[DD-PBE0 on HSE06 geometries] wurtzite AlN, Al-site Hf paired with Al-site Hf (Hf_Al–Hf_Al), charge 0, spin 1, about Cs symmetry, nucleus: Hf with 5 N at 2.05 to 2.90 Å, part of the defect and with the most spin, mean of 2 alike (remark: hardly checked against measurements for such a metal; the ground state is unsure; the orbital term is left out, and may be large; the isotropic part lacks core polarization): isotropic ¹⁷⁷Hf hyperfine coupling a = 59.1 MHz, axial ¹⁷⁷Hf hyperfine coupling b (A∥ = a + 2b) = 14.4 MHz
[HSE06 hybrid DFT] monoclinic HfO2, Hf-site Sr (Sr_Hf), charge -1, spin 1/2, about C1 symmetry, nucleus: Hf with 7 O at 2.04 to 2.23 Å, 6.77 Å from the atom with the most spin (remark: this charge is never the stable one; the isotropic part lacks core polarization): isotropic ¹⁷⁷Hf hyperfine coupling a = 2.07 MHz, axial ¹⁷⁷Hf hyperfine coupling b (A∥ = a + 2b) = 0.23 MHz
[DD-PBE0 on HSE06 geometries] HfZrO4 (space group Pc), Al on Hf's site next to Sc on Hf's site, polar orthorhombic phase, Hf and Zr in alternate (001) planes, charge -1, spin 1/2, about C1 symmetry, nucleus: Hf with 7 O at 2.05 to 2.25 Å, 3.65 Å from the atom with the most spin (remark: this charge is never the stable one; the isotropic part lacks core polarization): isotropic ¹⁷⁷Hf hyperfine coupling a = -6.53 MHz, axial ¹⁷⁷Hf hyperfine coupling b (A∥ = a + 2b) = 0.26 MHz
[HSE06 hybrid DFT] HfSiO4 (space group I41/amd), F on O's site next to a vacancy of O, charge -2, spin 1/2, about Cs symmetry, nucleus: Hf with 6 O at 2.09 to 2.33 Å and 1 F at 2.23 Å, 3.4 Å from the atom with the most spin (remark: hardly checked against measurements for such a metal; the orbital term is left out, and may be large; the isotropic part lacks core polarization): isotropic ¹⁷⁷Hf hyperfine coupling a = -15.5 MHz, axial ¹⁷⁷Hf hyperfine coupling b (A∥ = a + 2b) = -0.58 MHz
[HSE06 hybrid DFT] α-Al2O3, Al-site Hf paired with Al-site Hf (Hf_Al–Hf_Al), charge +1, spin 1/2, about D3 symmetry, nucleus: Hf with 6 O at 2.01 to 2.15 Å, part of the defect and with the most spin, mean of 2 alike (remark: hardly checked against measurements for such a metal; the orbital term is left out, and may be large; the isotropic part lacks core polarization): isotropic ¹⁷⁷Hf hyperfine coupling a = 20.0 MHz, axial ¹⁷⁷Hf hyperfine coupling b (A∥ = a + 2b) = 5.25 MHz